Computed values

r²SCAN gives Mg2Pd2Zn3 (C2/m) a formation energy of -0.44 eV/atom.